DFT results

Q: What does G₀W₀@r2SCAN (with r2SCAN's spin-orbit coupling added) give for strontium tellurate [No. 60]?
A: The calculated smallest direct gap from G0W0 with spin-orbit coupling is 5.44 eV and the calculated difference between the direct and fundamental band gaps (G0W0+SOC) is 0.01 eV.

Q: What does G₀W₀@r2SCAN (with r2SCAN's spin-orbit coupling added) give for CaFe2O4-type strontium yttrium oxide?
A: The calculated smallest direct gap from G0W0 with spin-orbit coupling is 6.05 eV and the calculated difference between the direct and fundamental band gaps (G0W0+SOC) is 0.00 eV.

Q: What does G₀W₀@r2SCAN (with r2SCAN's spin-orbit coupling added) give for AsS₂ [No. 12]?
A: The calculated smallest direct gap from G0W0 with spin-orbit coupling is 1.93 eV and the calculated difference between the direct and fundamental band gaps (G0W0+SOC) is 0.29 eV.

Task: estimate the G₀W₀@r2SCAN (with r2SCAN's spin-orbit coupling added) result for As₆Ca₅Sn₂ [No. 55].
Answer: calculated smallest direct gap from G0W0 with spin-orbit coupling 1.04 eV and calculated difference between the direct and fundamental band gaps (G0W0+SOC) 0.04 eV

Task: estimate the G₀W₀@r2SCAN (with r2SCAN's spin-orbit coupling added) result for CaCdO₂ [No. 51].
Answer: calculated smallest direct gap from G0W0 with spin-orbit coupling 3.37 eV and calculated difference between the direct and fundamental band gaps (G0W0+SOC) 0.84 eV

Q: What does G₀W₀@r2SCAN (with r2SCAN's spin-orbit coupling added) give for IrSb₂ [No. 14]?
A: The calculated smallest direct gap from G0W0 with spin-orbit coupling is 1.05 eV and the calculated difference between the direct and fundamental band gaps (G0W0+SOC) is 0.20 eV.

Task: estimate the G₀W₀@r2SCAN (with r2SCAN's spin-orbit coupling added) result for zinc antimonate [No. 136].
Answer: calculated smallest direct gap from G0W0 with spin-orbit coupling 3.24 eV and calculated difference between the direct and fundamental band gaps (G0W0+SOC) 0.00 eV

Task: estimate the G₀W₀@r2SCAN result for forsterite (magnesium orthosilicate).
Answer: calculated smallest direct gap from G0W0 with spin-orbit coupling 8.40 eV and calculated difference between the direct and fundamental band gaps (G0W0+SOC) 0.00 eV